Computed values

* appearance of H⁺ from gaseous GaH2F under electron impact (co-products: GaHF + 2 e⁻): r2SCAN-D4//ωB97X-D3(BJ) (remark: not checked against measurements) E_th (thermochemical, 0 K) 16.81 eV
* bixbyite In2O3 (No. 206), substitutional F impurity at the O site neighboring a substitutional C impurity at the O site, charge state -1: r²SCAN mean Bader charge per atom for 2 O atoms lying 3.2 Å from the defect center -1.28 e, Bader charge of one In atom 3.2 Å from the defect center (lower value of the 2 types at that distance) 1.71 e, Bader charge of one In atom 3.2 Å from the defect center (higher value of the 2 types at that distance) 1.95 e, Bader charge on a single O atom at 3.3 Å from the defect centre -1.30 e, Bader charge on a single O atom at 4.0 Å from the defect centre -1.28 e, Bader charge on a single O atom at 4.2 Å from the defect centre -1.28 e
* SiO2, recoiling O atom, α-quartz structure, bonded to 2 Si, 180-atom cell at 0 K, kicked about 3° off the line of one of its bonds, away from that neighbour, 43° from pointing at a bonded neighbour, 109° from the c axis, on a line that passes 1.1 Å from the Si atom 1.2 Å ahead, one trajectory after a recoil of 18.8 eV: PBEsol on r2SCAN geometries (remark: not checked against measurements) excess potential energy ΔE_pot over the pristine lattice at the trajectory's highest-energy snapshot 13.79 eV
* V_Ca on the Ca/Si-terminated (001) surface of CrB-type CaSi, unreconstructed surface: RPBE (remark: the same calculation in r2SCAN missed its lab check on pure metals' adatoms; its lowest form is Si vacancy plus Si on Ca's site; a lower path may exist; may not be converged with the cell's size; this ideal face wouldn't be stable in equilibrium) sum of formation and migration energies for diffusion across [100], stoichiometric composition at 300 °C 3.08 eV
* reaction Ru(EtCp)(dmpd)* → Ru(dmpd)* + (EtCp)* on Ru(10-15), dmpd: 2,4-dimethylpentadienyl: r2SCAN+rVV10//rev-vdW-DF2 (remark: the same calculation in rev-vdW-DF2 missed its lab check; DFT didn't follow the whole path; an earlier saddle may be higher) activation energy (E_a) relative to the adsorbed reactant state 0.04 eV, saddle-point energy with respect to the gaseous reactant -4.66 eV
* Ti-doped polar orthorhombic Hf0.5Zr0.5O2 (Pca2₁) with Ti on 3.12% of cation sites, no applied stress, random alloy modelled by one Zr16Hf15TiO64 SQS, single-domain, axis convention: 1 the longest axis, 3 parallel to P on the fluorite-referenced branch: r²SCAN (remark: not checked against measurements) stiffness coefficient C44 89 GPa, stiffness coefficient C55 82 GPa, stiffness coefficient C66 125 GPa
* hexagonal LuPdAl (No. 189): RPBE (remark: not checked against measurements; the phonons aren't converged; the lattice has imaginary phonons at 295 K in one or more functionals) electron-phonon coupling parameter 0.442, transport electron-phonon coupling constant λ_tr along a 0.457, c-axis transport electron–phonon coupling constant 0.651, Allen-Dynes logarithmic average phonon frequency 10.3 meV
* electron-impact dissociative attachment of GaCl3(C2H4) gas forming GaCl2(C2H4) and Cl⁻: PBE0-D3(BJ)//ωB97X-D3(BJ) (remark: not checked against measurements) E_th (thermochemical, 0 K) 0.45 eV